Calculated properties

Rb2SbSeCl5 (I4mm) (+1.12% shear strain between [110] and [001]) was studied in r²SCAN, where its strain energy equals 0.100 meV atom⁻¹ and its shear stress component equals 0.097 GPa.
F3 K3 O3 Te1 (#146) (under biaxial strain of +3% in the (0001) plane) was studied in SevenNet-l3i5+D3(BJ) (machine-learned potential), where its strain energy equals 6.091 meV atom⁻¹ and its average of the two in-plane principal stresses (tension taken as positive) equals 1.839 GPa.